DFT results

LAK run on Ba2AlNbO6 in Fm-3m, +1% equibiaxial strain in (111) (remark: doubtful: the result may have an error that comes from the set-up or the analysis) finished: electron effective mass = 1.17 electron masses
r2SCAN+D3(BJ) run on C8H4N2S2 in P2_1/c (remark: doubtful) finished: electron effective mass = 6.23 electron masses
r²SCAN run on In2Al2SbAs3 in P3m1 finished: electron effective mass = 0.07 electron masses
r²SCAN run on Y2ScInN4 in Pmm2 finished: electron effective mass = 0.32 electron masses
WC run on NaScPb2O6 in R3 finished: electron effective mass = 0.41 electron masses
r2SCAN+rVV10 run on SnClI in Pnma finished: electron effective mass = 0.47 electron masses
r²SCAN run on SnPb2TeO4Br2 in Amm2, -2.4% equibiaxial strain in (100) finished: electron effective mass = 0.33 electron masses
r²SCAN run on Mg2PbS3 in P-3m1 finished: electron effective mass = 0.42 electron masses
r2SCAN+D3(BJ) run on Pb4H6Cl10Si4 in P-1, -3.6% strain along [100], no Poisson relaxation (remark: doubtful) finished: electron effective mass = 1.02 electron masses
r²SCAN run on Zn3SiGe2C3S3 in P31c (remark: doubtful) finished: electron effective mass = 0.34 electron masses
r²SCAN run on cubic CaSiO3 perovskite, -2.25% equibiaxial strain in (001) finished: electron effective mass = 0.40 electron masses
GGA-PBEsol run on BaCF in C2/m finished: electron effective mass = 0.89 electron masses
r²SCAN run on MgCd3Zn2Se6 in Cm, -1.5% biaxial strain in (001), no Poisson relaxation finished: electron effective mass = 0.13 electron masses
MGGAC run on Br in Cmce (remark: doubtful) finished: electron effective mass = 5.39 electron masses
DFT-LDA run on C2HCl5 in Pnma, +0.8% uniaxial strain along [001] finished: electron effective mass = 2.08 electron masses
GGA-PBEsol run on In2Al4As3P3 in P3m1, -0.75% biaxial strain in the (0001) plane finished: electron effective mass = 0.33 electron masses
HSE run on KBaBi in P-62m finished: electron effective mass = 0.11 electron masses
rev-vdW-DF2 run on AsN2F5 in Immm finished: electron effective mass = 1.49 electron masses
r2SCAN+rVV10 run on 2H-WSe2, +3.38% shear, axes [1-100] and [11-20] (remark: doubtful) finished: electron effective mass = 0.51 electron masses
r2SCAN+D3(BJ) run on COS in R3m finished: electron effective mass = 1.65 electron masses
GLLB-SC run on NiAs-type MgTe, -1% [1-100] uniaxial strain finished: electron effective mass = 0.32 electron masses
GGA-PBEsol run on Ge3Sn2SiN8 in Pm finished: electron effective mass = 0.23 electron masses
GGA-PBEsol run on Rb2TaNbO6 in Imm2, +3.38% shear, axes [010] and [100] finished: electron effective mass = 0.48 electron masses
DFT-LDA run on Pb3STeSe in C2/m (remark: doubtful) finished: electron effective mass = 0.12 electron masses
mTASK run on B7As3Sb4 in R3, -2.4% equibiaxial strain in (0001) finished: electron effective mass = 0.31 electron masses
DFT-LDA run on C2H12F6N2Si in C2/c finished: electron effective mass = 1.00 electron masses
r²SCAN run on Rb2PbF2I4 in I4/mmm finished: electron effective mass = 0.40 electron masses
GLLB-SC run on CTe2 in Pbcn, at p = 1 GPa (remark: doubtful) finished: electron effective mass = 0.56 electron masses
HSE06+D3(BJ) run on C16H4Cl4N4 in P-1, +0.5% equibiaxial strain in (001) finished: electron effective mass = 4.14 electron masses
GGA-PBEsol run on Y2SnTe4 in Cm, at 0.5 GPa finished: electron effective mass = 0.29 electron masses
GLLB-SC run on Se2S in P2_1, at p = 2 GPa finished: electron effective mass = 0.37 electron masses
r2SCAN+D3(BJ) run on C4H8N10O8 in P-1, at p = 1.5 GPa (remark: doubtful) finished: electron effective mass = 4.23 electron masses